At the rev-vdW-DF2 level, 1T-niobium(IV) selenide shows a density of states within about 0.2 eV of the Fermi level of 0.580 states/eV per atom and a mean Fermi velocity of 4.825 10⁵ m/s.